DFT results

Formula & Space group & System & Theory & Remark & Result \\
\hline
TiNb3C3 & R3m & - & PBEsol & - & density of states within about 0.4 eV of the Fermi energy 0.471 states/eV per atom \\
CdP2 & Pna21 & Zn_Cd defect, 1 of 8 replaced & r2SCAN & - & lattice parameter a 9.845 Å; cell length b 5.390 Å; unit-cell edge length c 5.180 Å; mean dopant-site bond length (CN = 4) 2.444 Å; change in average atomic volume -2.081 % \\
PtPdZn4(100) surface & C2/m & slab thickness = 16.2 Å & HSE06 & doubtful & electron work function 3.81 eV \\
Ti2NbPd(110) surface & P4/mmm & slab thickness = 11.2 Å & r2SCAN+SOC & doubtful: it includes the strain energy of another functional's geometry & γ_surf 2.12 J/m^2 \\
ZrS2I2 & - & isolated sheet & HSE06 & - & calculated largest eigenvalue gap in the neighborhood of the Fermi level 2.406 eV; calculated energy separation between the highest filled and lowest empty states 2.406 eV \\
Ca3Cu2Zn2P4 & P-3m1 & Sb substituting for P (3-fold site), 1 in 12 & r2SCAN+D3(BJ)-ATM & - & ΔE_sub 1.08 eV \\
GaBAsSb & Pmm2 & v_As (q = 0) defect, pure-element reservoirs, 32-atom supercell & r2SCAN & doubtful: a label or description may not fit the structure that was computed & formation enthalpy 0.87 eV \\
Zn2ZrSn3O10 & Cm & - & HSE06 & - & ΔHf -1.93 eV/atom \\
W2O3IBr3 & Cm & - & r2SCAN+rVV10 & - & volume per atom 23.5 Å³ per atom \\
Al2AsSb(010) surface & Amm2 & slab thickness = 8.1 Å & PBEsol & - & density of states within about 0.2 eV of the Fermi energy 0.425 states/eV per atom \\
V4Mo4Cr(110) surface & I4/mmm & slab thickness = 6.4 Å & r2SCAN & - & average distance from each atom to its closest neighbor 2.545 Å; film thickness (nucleus to nucleus) 4.177 Å; shortest nearest-neighbor distance 2.466 Å \\
Ba2SrSeO6 & Fm-3m & Br_O defect, 1 of 24 replaced & r2SCAN & - & M_tot per cell 1 μB; maximum atom-resolved spin moment 0.155 μB \\
Sc2Mn2SiGe & Pmn21 & - & HISS & not the ground state; doubtful: it includes the strain energy of another functional's geometry & ΔE_mix vs. Pnma ScMnSi and Pnma ScMnGe -3.106 meV/atom \\
BaCa2MgSi2O8 & P-3 & Sb_Si defect, 1 of 6 replaced & PBEsol & - & ΔE_sub 6.84 eV \\
Co4N & Pm-3m & Sb substituting for Co (12-fold site), 1 in 28 & PBEsol & - & density of states within about 0.4 eV of the Fermi energy 1.177 states/eV per atom; electron spin polarization in an energy window around EF -63.54 %; M_tot per cell 39.12 μB; maximum atom-resolved spin moment 1.928 μB \\
AlSI & Pmn21 & - & PET-OMat-S+D3(BJ) (machine-learned potential) & - & bulk modulus 18 GPa \\